Calculated properties

An O atom (bonded to 3 In and 1 Zn; 3.00 Å from the defect) at an O vacancy (charge 0; the missing O was bonded to 1 In, 1 Ga and 1 Zn; nearest metals In at 1.4 Å, Ga at 1.4 Å, Zn at 2.6 Å, Zn at 3.4 Å and Zn at 3.5 Å) in underdense amorphous InGaZnO4 of density 5.24 g/cm³ was studied in r2SCAN (remark: not checked against measurements; a learned potential made the glass; with the core hole its sign may differ), where its ΔEB(O 1s, initial state) with respect to the pristine-film O average equals 0.19 eV and its initial-state chemical shift of the O 1s XPS binding energy from the same atom's defect-free value equals -0.05 eV.